DFT results

| formula | case | theory | remark | vertical transition level relative to the valence band maximum of Al₀.₂₅Ga₀.₇₅N, q = 0 → -1 [eV] | Franck-Condon shift in the final state of the 0 → -1 charge transition [eV] | vertical transition level relative to the valence band maximum of Al₀.₂₅Ga₀.₇₅N, q = -1 → 0 [eV] | Franck-Condon shift in the final state of the -1 → 0 charge transition [eV] | configuration coordinate displacement ΔQ for the 0/-1 transition [amu^½ Å] |
|---|---|---|---|---|---|---|---|---|
| Al at the Si site near the SiO₂-on-Al₀.₂₅Ga₀.₇₅N polar-face interfaces | 1.9 Å into the amorphous SiO2 from interface 2, the N face, (000-1), of Al0.25Ga0.75N against SiO2, at a site bonded to 1 N + 3 O | HSE06 | one site in one model; this method missed its lab check; includes rebonding | 2.40 | 1.10 | 0.24 | 1.06 | 8.0 |